Computed values

ωB97M-V//ωB97X-D3(BJ) gives gaseous SbI⁺ (cation of: antimony monoiodide) a ground state multiplicity M of 2. ωB97M-V//PBE0-D3(BJ) gives gaseous ReCp(CO)2(PEt3) an electronic ground-state spin multiplicity of 1. ωB97M-V//ωB97X-D3(BJ) predicts that gaseous ScF⁻ (anion of: scandium monofluoride) has a ground state multiplicity M of 2. ωB97M-V//ωB97X-D3(BJ) predicts that gaseous MoOCl(NEtMe)⁺ (cation of: chloro(ethylmethylamido)oxomolybdenum) has a ground state multiplicity M of 2. ωB97M-V//ωB97X-D3(BJ) gives gaseous MoCl3Br2⁻ (anion of: dibromotrichloromolybdenum) a ground state multiplicity M of 3. ωB97M-V//ωB97X-D3(BJ) predicts that gaseous WBr2⁻ (anion of: tungsten dibromide) (remark: a ground state's spin is unsure) has a ground state multiplicity M of 6. ωB97M-V//ωB97X-D3(BJ) gives gaseous SnH2Cl⁻ (anion of: chlorodihydridotin) a ground state multiplicity M of 1. ωB97M-V//ωB97X-D3(BJ) predicts that gaseous IrH2F⁻ (anion of: fluorodihydridoiridium) has a ground state multiplicity M of 2. ωB97M-V//ωB97X-D3(BJ) predicts that gaseous P2 (name: diphosphorus) has a ground state multiplicity M of 1. ωB97M-V//ωB97X-D3(BJ) predicts that gaseous Ti(OtBu)⁻ (anion of: (tert-butoxo)titanium) has a ground state multiplicity M of 3. ωB97M-V//ωB97X-D3(BJ) predicts that gaseous MoCl(OH)⁺ (cation of: chloro(hydroxo)molybdenum) has a ground state multiplicity M of 4. ωB97M-V//ωB97X-D3(BJ) predicts that gaseous Ir(acac)3⁺ (cation of: tris(acetylacetonato)iridium) has a ground state multiplicity M of 2. ωB97M-V//ωB97X-D3(BJ) gives gaseous Ir(Me-amd) (name: (N,N'-dimethylacetamidinato)iridium) a ground state multiplicity M of 1. ωB97M-V//ωB97X-D3(BJ) gives gaseous ReO2F (name: fluorodioxorhenium) a ground state multiplicity M of 1. ωB97M-V//ωB97X-D3(BJ) gives gaseous SnF⁻ (anion of: tin monofluoride) a ground state multiplicity M of 3. ωB97M-V//ωB97X-D3(BJ) gives gaseous ZrCp(NH2)⁻ (anion of: amido(cyclopentadienyl)zirconium) (remark: a ground state's spin is unsure) a ground state multiplicity M of 2. ωB97M-V//ωB97X-D3(BJ) predicts that gaseous HfMeF (name: fluoro(methyl)hafnium) (remark: the spin-orbit correction may lower a closed shell slightly too much) has a ground state multiplicity M of 1. ωB97M-V//PBE0-D3(BJ) predicts that gaseous CoCl2(C2H4) has an electronic ground-state spin multiplicity of 4. ωB97M-V//ωB97X-D3(BJ) predicts that gaseous ReF2 (name: rhenium difluoride) has a ground state multiplicity M of 6. ωB97M-V//ωB97X-D3(BJ) gives gaseous RhCp(PMe3) (name: (cyclopentadienyl)(trimethylphosphine)rhodium) (remark: a ground state's spin is unsure) a ground state multiplicity M of 3. ωB97M-V//ωB97X-D3(BJ) predicts that gaseous Mo(CH3)Cl4 has a multiplicity of the most stable spin state of 2. ωB97M-V//ωB97X-D3(BJ) predicts that gaseous WOCl⁺ (cation of: chlorooxotungsten) has a ground state multiplicity M of 3. ωB97M-V//ωB97X-D3(BJ) gives gaseous WCp(CO)(NO) (name: carbonyl(cyclopentadienyl)(nitrosyl)tungsten) (remark: a ground state's spin is unsure) a ground state multiplicity M of 1. ωB97M-V//ωB97X-D3(BJ) predicts that gaseous Mo(cod)(CO)2⁺ (cation of: dicarbonyl(1,5-cyclooctadiene)molybdenum) has a ground state multiplicity M of 2. ωB97M-V//ωB97X-D3(BJ) gives gaseous WSCl2 (name: dichlorosulfidotungsten) (remark: a ground state's spin is unsure) a ground state multiplicity M of 3. ωB97M-V//ωB97X-D3(BJ) predicts that gaseous MnOF2⁺ (cation of: difluorooxomanganese) (remark: spin-contaminated) has a ground state multiplicity M of 3. ωB97M-V//ωB97X-D3(BJ) gives gaseous FeCpCl(CO)2⁻ (anion of: dicarbonylchloro(cyclopentadienyl)iron) a ground state multiplicity M of 2. ωB97M-V//ωB97X-D3(BJ) gives gaseous Mo(C2H4)(CO)4⁺ (cation of: tetracarbonyl(ethylene)molybdenum) a ground state multiplicity M of 2. ωB97M-V//ωB97X-D3(BJ) gives gaseous InHF⁻ (anion of: fluorohydridoindium) a ground state multiplicity M of 1. ωB97M-V//ωB97X-D3(BJ) gives gaseous RuBr2(CO)2 (name: dibromodicarbonylruthenium) a ground state multiplicity M of 1. ωB97M-V//ωB97X-D3(BJ) gives gaseous MoCl2(CO)3⁺ (cation of: tricarbonyldichloromolybdenum) a ground state multiplicity M of 2. ωB97M-V//ωB97X-D3(BJ) gives gaseous V(OH)2⁺ (cation of: dihydroxovanadium) a ground state multiplicity M of 3.